Ge4IrNi (P4/mmm) was studied in LDA, where its DOS within ~0.4 eV of E_F equals 0.333 states/eV per atom.
Within HSE06, Mo6IrCu (Pm-3) is found to have a DOS within ~0.2 eV of E_F of 0.859 states/eV per atom.
Ca2O5RbTa (Immm) was studied in mBEEF (remark: doubtful), where its direction-averaged hole mass m_h (harmonic mean) equals 2.421 m_0.
HfP6Sc3Ti2 (C2/m) was studied in r2SCAN, where its ΔH_f equals -1.50 eV atom⁻¹.
gamma′-Co3Ta (biaxially strained by +0.8% in the (111) plane) was studied in HSE06, where its DOS within ~0.2 eV of E_F equals 0.345 states/eV per atom, its average v_F equals 4.432 10⁵ m/s, its E_strained − E_unstrained equals 2.817 meV atom⁻¹ and its average of the two in-plane principal stresses (tension taken as positive) equals 4.724 GPa.
Within PBEsol, FeMnSi4 (P4/mmm) is found to have a calculated band gap of 0.00 eV.
In experiments on CdS (hexagonal (greenockite)), the band gap is 2.42 eV (direct). Within evGW@r²SCAN, CdS (P63mc) is found to have a calculated band gap of 2.33 eV.
Within PBE0, Rb2BiIO6 (Fm-3m) (on the lattice of K2BiIO6) is found to have a calculated band gap of 3.23 eV.
SnGe2Se6 (C2/c) was studied in GW (G0W0 from r²SCAN), where its calculated minimum direct band gap equals 2.345 eV.
As4Be2SiSn (I-4) (biaxially strained by +1.6% in the (110) plane) was studied in vdW-DF-cx, where its E_strained − E_unstrained equals 5.114 meV atom⁻¹ and its average of the two in-plane principal stresses (tension taken as positive) equals 2.463 GPa.
Within HSE06, BaHg2 (Imma) is found to have a calculated band gap of 0.00 eV.
Pt4S3Se (I-42m) was studied in PBEsol, where its average volume per atom equals 19.0 Å^3/atom.
BiGaMg2O6 (R3) (-4.5% (10-10) biaxial strain, out-of-plane dimension fixed) was studied in GW (G0W0 from HSE06), where its calculated minimum direct band gap equals 4.207 eV.
Within LDA, MgCoNi2C (P4/mmm) is found to have a calculated band gap of 0.00 eV.
Within HSE12, BaCaGe2O6 (Fm-3m) is found to have an average electron effective mass of 0.20 m_0.
Within HSE06, BrCl5Cs2Si (I4mm) (constrained to the Cs2GeCl5Br lattice) is found to have a calculated band gap of 4.16 eV.
Within r²SCAN+rVV10, OPt2S5Si2 (Cm) is found to have a calculated density of 5.293 g/cm³, a mean NN distance of 2.095 Å, a lattice parameter along the a axis of 14.30 Å, a b of 3.282 Å, a unit-cell edge length c of 8.819 Å and an interaxial angle β in the conventional cell of 109.3 degrees.
Within PET-OMat-S (machine-learned potential), MgHf2Pd3 (P4/mmm) is found to have a ΔH_f of -0.68 eV atom⁻¹.
Within HSE06+D3, HRhS2 (Pmn21) (biaxially strained by +2% in the (010) plane) is found to have a lowest zone-center optical phonon frequency (negative if imaginary) of 95.29 cm-1.
O4SiSn (Cmmm) was studied in r2SCAN, where its calculated band gap equals 3.02 eV.
AgAlHg2Te4 (I-42m) (under an applied pressure of 1.5 GPa) was studied in GW (G0W0 from r²SCAN), where its calculated band gap equals 1.05 eV.
Mg2S4SeZn3 (R3m) was studied in r2SCAN, where its lowest zone-center optical phonon frequency (negative if imaginary) equals 42.88 cm-1 and its phonon thermal conductivity perpendicular to the c-axis at 300 K equals 15.75 W/m·K.
Within TASK, Ir2RuW (I-4m2) (constrained to the WRuNi2 lattice) is found to have a DOS within ~0.2 eV of E_F of 0.555 states/eV per atom and an average v_F of 6.168 10⁵ m/s.
Ga5AlN6 (P3m1) was studied in DSH+SOC, where its calculated band gap equals 3.79 eV.